{"formula": "fluorinated (111) surface of cubic bixbyite In2O3, 3.4 F atoms/nm²", "case": "top In atom (originally bonded to 3 O and 3 F) carrying 2 HCOO (the surface has 2 F fewer), lateral cell area of 1.78 nm²", "xc": "r2SCAN+rVV10", "remark": "a state may be metastable", "q_Bader(In) [e]": 1.98, "sum of the Bader charges of the ligands [e]": -1.40, "outward atomic displacement of In [angstrom]": -0.06, "length of the shortest bond between In and a surface atom [angstrom]": 2.09, "number of bonds anchoring the indium atom to the surface that remain": 4}